First-principles data

intermetallic YAgIn in P6̄m2 by r²SCAN => number of 4d electrons per yttrium atom in filled states 2.0, E_F-referenced center of mass of the occupied Y 4d partial DOS -2.13 eV, number of 4d electrons per silver atom in filled states 9.7, E_F-referenced center of mass of the occupied Ag 4d partial DOS -5.21 eV, number of 5s electrons per indium atom in filled states 1.2, E_F-referenced center of mass of the occupied In 5s partial DOS -5.96 eV